Calculated properties

gaseous YCl3(thf)⁺ (doublet, cation of: trichloro(tetrahydrofuran)yttrium) was studied in ωB97X-D3(BJ), where its highest chlorine atomic spin population (Hirshfeld) equals 0.50 and its Hirshfeld spin population on the tetrahydrofuran ligand equals 0.00.